DFT results

Calculations on BiNbLi2O6 (R3) with LDA yield a unit-cell edge length a of 5.294 Å, a c-axis length of 13.97 Å, a mass density of 6.051 g cm⁻³ and an average nearest-neighbor distance of 1.999 Å.
Calculations on SnGeSe4 (I-4) (-0.75% biaxial strain in the (001) plane) with PBE yield a unit-cell edge length a of 6.145 Å, a c-axis length of 10.10 Å, a mass density of 4.416 g cm⁻³, an average nearest-neighbor distance of 2.426 Å, a minimum first-shell distance around Sn of 2.587 Å and a distance from Sn to its farthest first-shell neighbor of 2.587 Å.
With PBE, we obtain for GaAlBN3 (P3m1) a unit-cell edge length a of 2.993 Å, a c-axis length of 14.67 Å, a mass density of 4.365 g cm⁻³, an average nearest-neighbor distance of 1.742 Å, a minimum first-shell distance around B of 1.515 Å and a distance from B to its farthest first-shell neighbor of 1.517 Å.
Calculations on Sn3N4 (P31c) (-2.4% uniaxial strain along [1-100]) with PBEsol yield a unit-cell edge length a of 8.964 Å, a c-axis length of 6.633 Å, a mass density of 5.836 g cm⁻³, an average nearest-neighbor distance of 2.027 Å, a minimum first-shell distance around Sn of 2.019 Å and a distance from Sn to its farthest first-shell neighbor of 2.063 Å. Experiment gives unstrained Sn3N4 (γ, spinel, Fd-3m) a density of 7.42 g/cm³.
Calculations on InCuO3 (R3m) (-1.6% uniaxial strain along [0001]) with PBEsol yield a unit-cell edge length a of 3.421 Å, a c-axis length of 16.69 Å, a mass density of 6.665 g cm⁻³, an average nearest-neighbor distance of 1.932 Å, a minimum first-shell distance around In of 2.152 Å and a distance from In to its farthest first-shell neighbor of 2.225 Å.
Calculations on PdPtSi2 (P21/m) with PBE yield a unit-cell edge length a of 5.628 Å, a cell parameter along the b axis of 3.572 Å, a c-axis length of 6.057 Å, a mass density of 9.754 g cm⁻³ and an average nearest-neighbor distance of 2.447 Å.
With PBEsol, we obtain for TiZrSr2O6 (Pmm2) a unit-cell edge length a of 4.009 Å, a cell parameter along the b axis of 7.954 Å, a c-axis length of 4.106 Å, a mass density of 5.204 g cm⁻³ and an average nearest-neighbor distance of 2.079 Å.
With PBEsol, we obtain for ScCrFeCoO6 (R3) a unit-cell edge length a of 5.030 Å, a c-axis length of 13.29 Å, a mass density of 5.266 g cm⁻³, an average nearest-neighbor distance of 1.938 Å, a minimum first-shell distance around Fe of 1.957 Å and a distance from Fe to its farthest first-shell neighbor of 2.112 Å.